{"compound": "Hf3N2O3", "space_group": "Cmcm", "method": "r2SCAN", "nearest-neighbour Hf–O distance [Å]": 2.06, "nearest-neighbour Hf–N distance [Å]": 2.11}
{"compound": "SrAl2Ge2O8", "space_group": "P-3", "method": "r2SCAN", "nearest-neighbour Al–O distance [Å]": 1.70, "nearest-neighbour Ge–O distance [Å]": 1.70, "nearest-neighbour Sr–O distance [Å]": 2.58}
{"compound": "chromium dinitride", "space_group": "P6_3/mmc", "method": "r2SCAN", "smallest nitrogen–nitrogen separation d_min [Å]": 1.34, "nearest-neighbour Cr–N distance [Å]": 1.95}
{"compound": "S2Sc3Te2", "space_group": "C2/m", "method": "r2SCAN", "nearest-neighbour Sc–S distance [Å]": 2.63, "nearest-neighbour Sc–Te distance [Å]": 2.86}
{"compound": "walstromite (BaCa2O9Si3)", "method": "r2SCAN", "nearest-neighbour Si–O distance [Å]": 1.58, "nearest-neighbour Ca–O distance [Å]": 2.31, "nearest-neighbour Ba–O distance [Å]": 2.55}
{"compound": "CeCrS3", "space_group": "Pnma", "method": "r2SCAN", "nearest-neighbour Cr–S distance [Å]": 2.38, "nearest-neighbour Ce–S distance [Å]": 2.94}
{"compound": "AgCoS2", "space_group": "R-3m", "method": "r2SCAN", "nearest-neighbour Co–S distance [Å]": 2.25, "nearest-neighbour Ag–S distance [Å]": 2.38}
{"compound": "Cl9Rb3Sc2", "space_group": "R-3c", "method": "r2SCAN+rVV10", "nearest-neighbour Sc–Cl distance [Å]": 2.39, "nearest-neighbour Rb–Cl distance [Å]": 3.49}
{"compound": "AgCrFO3", "space_group": "C2/m", "method": "r2SCAN+rVV10", "nearest-neighbour Cr–O distance [Å]": 1.61, "nearest-neighbour Cr–F distance [Å]": 1.76, "nearest-neighbour Ag–O distance [Å]": 2.20}
{"compound": "LuO3Y", "space_group": "P6_3/mmc", "method": "r2SCAN", "nearest-neighbour Lu–O distance [Å]": 2.11, "nearest-neighbour Y–O distance [Å]": 2.33}
{"compound": "UPdAs2", "space_group": "P4/nmm", "method": "r2SCAN", "nearest-neighbour Pd–As distance [Å]": 2.66, "smallest arsenic–arsenic separation d_min [Å]": 2.83, "nearest-neighbour U–As distance [Å]": 2.94}
{"compound": "Ag3RuSc10", "space_group": "P6_3/mmc", "method": "r2SCAN", "nearest-neighbour Sc–Ru distance [Å]": 2.58, "nearest-neighbour Sc–Ag distance [Å]": 2.86}
{"compound": "AlB2O6Sc", "space_group": "R-3", "method": "r2SCAN", "nearest-neighbour B–O distance [Å]": 1.38, "nearest-neighbour Al–O distance [Å]": 1.92, "nearest-neighbour Sc–O distance [Å]": 2.14}
{"compound": "CeO6Ti2", "space_group": "C2/c", "method": "r2SCAN", "nearest-neighbour Ti–O distance [Å]": 1.88, "nearest-neighbour Ce–O distance [Å]": 2.23}
{"compound": "SrCr2(P2O7)2", "space_group": "P-1", "method": "r2SCAN+U", "nearest-neighbour P–O distance [Å]": 1.49, "nearest-neighbour Cr–O distance [Å]": 1.94, "nearest-neighbour Sr–O distance [Å]": 2.47}
{"compound": "NbVO5", "space_group": "P4/nmm", "method": "r2SCAN", "nearest-neighbour V–O distance [Å]": 1.70, "nearest-neighbour Nb–O distance [Å]": 1.77}